Simulation summary

r2SCAN+rVV10 predicts that cesium sodium hafnium fluoride (CsNaHfF6) [P63mc] has a calculated direct band gap of 7.84 eV.
PBEsol with the coupling to phonons predicts that potassium yttrium palladium phosphide (KYPd2P2) [P63/mmc] has an electronic specific heat coefficient γ of 13.28 mJ/(mol K²).
r²SCAN gives rubidium cadmium scandium telluride (RbCdScTe3) [R-3m] a volume of 34.9 Å³ per atom.
When Sb4O6 (solid I) is measured, the formation enthalpy is -1417.1 kJ/mol (298 K). r2SCAN+rVV10 gives Sb2O3 [Pmn21] an E_f of -1.43 eV per atom.
r²SCAN gives magnesium tantalum nitride (Mg2TaN3) [Imm2] a net spin moment of 0.00 μ_B/atom.
r2SCAN+rVV10 predicts that lutetium copper telluride (LuCuTe2) [P3m1] has a frequency of the lowest-lying optic mode at the zone centre of 67 cm-1 and a highest phonon frequency of 182 cm-1.
r2SCAN, of the electrons alone, at long wavelengths predicts that PbHgO2 [R-3m] has an optical refractive index of 2.343 and a Δn of 0.269.
r2SCAN+rVV10, harmonic gives intermetallic CsBaBi [P4/nmm] (element: Cs) a frequency ω of the softest q = 0 optical phonon (r2SCAN with a dispersion correction, imaginary values given as negative) of 25 cm-1, a r2SCAN maximum zone-center phonon frequency without the nonanalytic correction of 102 cm-1, a r2SCAN frequency of the softest cell-doubling mode (imaginary shown as negative) of 10 cm-1, a largest imaginary phonon frequency (r2SCAN, given as negative, 0 if none) of 0 cm-1, a phonon cutoff frequency from r2SCAN of 113 cm-1 and a mean vibrational frequency from the r²SCAN functional of 57 cm-1.